DFT results

C3H14FInN2O6P2 in P-1, no. 2 by r2SCAN+rVV10 -> O 2p orbital occupancy per atom 5.0, mean energy of the filled oxygen 2p states measured from the valence band edge -2.11 eV, F 2p orbital occupancy per atom 5.6, mean energy of the filled fluorine 2p states measured from the valence band edge -2.33 eV
GaCuF6 in R-3, no. 148 by r²SCAN -> F 2p orbital occupancy per atom 5.6, mean energy of the filled fluorine 2p states measured from the valence band edge -1.78 eV
AlCuRh14 in P4/mmm, no. 123 by r²SCAN -> nearest-neighbour Rh–Rh distance 2.67 Å, Rh–Al nearest-neighbor distance 2.68 Å, Rh–Cu nearest-neighbor distance 2.68 Å
NpBiBaO2 in P1, no. 1 by r2SCAN+rVV10 -> theoretical band gap Eg 0.00 eV
C10H14O3Se in P-1 by r2SCAN with spin–orbit coupling -> r2SCAN band gap with spin-orbit coupling 3.65 eV
K2PdBi2 in Cmcm by r2SCAN+rVV10 -> average QTAIM atomic volume of K 23.5 Å³, average QTAIM atomic volume of Pd 24.9 Å³, average QTAIM atomic volume of Bi 47.4 Å³
As2TeSe2 in R-3m, no. 166 by r2SCAN+rVV10 shifted to the HSE06 gap -> ordinary refractive index at 589 nm 6.47, refractive index at 589 nm for light polarized along c 7.58
ReSbOF10 in Cmmm, no. 65 by r2SCAN+rVV10 -> average QTAIM atomic volume of Re 8.4 Å³, average QTAIM atomic volume of Sb 8.4 Å³, average QTAIM atomic volume of O 15.0 Å³, average QTAIM atomic volume of F 15.6 Å³
Zn3Rh2Ti3 in P-62m, no. 189 by r²SCAN -> formation energy from the elements -0.49 eV/atom
LaB5O9 in P21/c by HSE06 -> theoretical direct band gap 7.50 eV, theoretical fundamental gap including spin–orbit effects 7.39 eV
Ba3CaPdO6 in R-3c by r²SCAN -> dE_g/dP 8.1 meV/GPa, theoretical dE_g/d ln V -0.82 eV, theoretical aV (lowest direct gap) -0.82 eV, K 102 GPa
COSCl2 in P21/c by r2SCAN+rVV10 -> average QTAIM atomic volume of C 6.8 Å³, average QTAIM atomic volume of O 18.0 Å³, average QTAIM atomic volume of S 22.7 Å³, average QTAIM atomic volume of Cl 28.2 Å³
ScRaAtO6 in P312, no. 149 by r²SCAN -> theoretical band gap Eg 1.53 eV
RuNiSb6 in C2/m, no. 12 by r²SCAN -> Ru quadrupolar coupling magnitude 26.8 MHz, highest NQR transition frequency for Ru 8.03 MHz
Al16Ir3Sc4 in P4/mmm, no. 123, 193Ir nuclear gamma resonance (NGR) spectrum by r²SCAN -> mean IS (vs. metallic Ir) 0.71 mm/s
Ir2EuGe2 in I4/mmm, no. 139 by r²SCAN -> electronic density of states at the Fermi level N(EF) 0.47 per eV per atom